Crystal, Symmetry, Method, Volume per atom [Å3/atom]
Mg₆S₂SeTe₃, P3m1, r²SCAN, 28.4
Ti₂CoSb, P2₁/m, r²SCAN, 17.0